First-principles data

r2SCAN+rVV10//rev-vdW-DF2 predicts that SiI2OC(CH3)(CHC(CH3)(O))(a) → acac(a) + SiI2(a) on CoSi2 (110) with Co/Si termination (acac: acetylacetonate) (remark: not checked against measurements; an adsorbate has partly split) has a reaction energy with each species adsorbed separately of 0.17 eV. r2SCAN+rVV10 predicts that the etch step (*O)ZrF3 + HCl(g) → *OH + ZrClF3(g) (HCl breaking the last Zr-O back bond; once the site has reacted with 2 HF; Zr in place of the reacting Si atom; the site also has a dative bond to *OH) on α-cristobalite SiO2(101) with 4.9 single silanols per nm² (1.63 nm² cell) (remark: not checked against measurements) has a reactant adsorption energy (negative if bound) of -0.38 eV, a reaction energy ΔE_r (free reactants → free products) of 1.10 eV, a reaction energy E_rxn (separated reactants to separated products, best of the sites sampled) of 1.00 eV, a ΔE_rxn from isolated reactants to adsorbed products (before desorption) of -0.39 eV and a desorption energy E_des of the volatile product of 1.48 eV. r²SCAN gives substitutional Ga on the Si site at a perfect screw dislocation in elemental silicon [Fd-3m] (Burgers vector 1/2⟨110⟩, line along ⟨110⟩, core structure: glide set, reconstructed with a double period, one defect per 15.4 Å of line) (remark: this method missed its lab check) a dislocation binding energy of the defect with charge -1, positive if attractive of 0.24 eV. r²SCAN gives W_Ga with added H near the a-HfO2/a-InGaZnO4 interface (z = 1.4 Å into amorphous InGaZnO4, with z = 0 at interface 1) (remark: one site in one model; this method missed its lab check) an oxygen-hydrogen bond length, charge state +4 of 0.973 Å, a harmonic ν(O-H) at charge state +4 of 3615 cm⁻¹, an anharmonic oxygen-hydrogen stretching wavenumber, charge +4 of 3415 cm⁻¹, a harmonic O–²H stretching frequency, charge state +4 of 2632 cm⁻¹ and an anharmonic O–D stretching-mode wavenumber (q = +4) of 2526 cm⁻¹.